AlInGa2Zn2O8 (Pm)
functional: PBE
remark: doubtful: it includes the strain energy of another functional's geometry
E$_{mix}$ (ref. InGaZnO$_4$ and AlGaZnO$_4$, both R3m): -6.147 meV atom⁻¹